First-principles data

MoZnMg$_2$O$_6$ in R3; r2SCAN meta-GGA; EFG V$_{zz}$ (Zn) 15.7 ×10²¹ V/m²; EFG asymmetry (Zn) 0.00; magnitude of e²qQ/h at the Zn site 46.3 MHz; Zn NQR frequency ν$_{NQR}$ (highest line) 13.9 MHz; EFG V$_{zz}$ (Mo) 8.46 ×10²¹ V/m²; EFG asymmetry (Mo) 0.00
SnFe$_5$ in Cmmm; r2SCAN meta-GGA; EFG V$_{zz}$ (Sn) -0.85 ×10²¹ V/m²; EFG asymmetry (Sn) 0.88